Calculated properties

LDA run on RbKPb2S3 (Cm) finished: bulk modulus = 15 GPa
PBEsol run on CaHg3F8 (Pm-3m) finished: bulk modulus = 97 GPa
PBEsol run on In3Ga2AlSb6 (C222) finished: bulk modulus = 47 GPa
PBEsol run on LiCuInAlTe2S2 (P1) finished: bulk modulus = 48 GPa
PET-MAD-S 1.6 (machine-learned potential) run on InSiP (R3m) finished: bulk modulus = 70 GPa
PBEsol run on ordered Ta1.75Nb0.25Pt (I4mm) finished: bulk modulus = 233 GPa
PBEsol run on Hf3C2N (P-3m1) finished: bulk modulus = 259 GPa
MACE-MPA-0 (machine-learned potential) run on CuNi4Zn5 (P4/mmm) finished: bulk modulus = 138 GPa
PET-OMat-S (machine-learned potential) run on WRu3Si2 (P4/mmm) finished: bulk modulus = 265 GPa
PBEsol run on Mo5RhAl2 (P-4m2) finished: bulk modulus = 235 GPa
SevenNet-l3i5 (machine-learned potential) run on ordered Ga0.5Al0.5BP2 (Amm2) finished: bulk modulus = 137 GPa
PBEsol run on BaLi2HfSe3S (Cm) finished: bulk modulus = 35 GPa